Calculated properties

TiO2 (P3221) was studied in revPBE, where its computed VBM–CBM gap equals 3.30 eV. Measurements on TiO2 (anatase, I41/amd) find a band gap of 3.2 eV. Within DFT (PBE), ZrTa2Si6 (C222, no. 21) (-2.4% equibiaxial strain in (010)) is found to have a computed VBM–CBM gap of 0.00 eV. Within DFT (r2SCAN), BaSrW2O6 (P4/mmm) is found to have a computed VBM–CBM gap of 0.00 eV. Within hybrid DFT (HSE06), ordered Ga0.25Al0.75As (Cc, no. 9) is found to have a computed VBM–CBM gap of 2.10 eV. When Ga0.25Al0.75As (alloy, F-43m) is measured, the band gap is 2.0 eV (300 K, indirect, Schottky barrier photoresponse).